Simulation summary

rev-vdW-DF2 predicts that the band of the Mo-O stretch of OH bonded to Mo (one mode per cell) at the reacting site after the step O-MoCl4* + H2O + H2O → O-MoCl3(OH)* + HCl + H2O (earlier: MoCl5 binds at O-H and loses Cl as HCl) on alpha-cristobalite SiO2 (101) surface carrying 4.9 × 10¹⁴ single silanols/cm² (supercell cross-section 1.6 nm²) (remark: the product may have lower forms) has a mean length of the stretching bonds of 1.879 Å.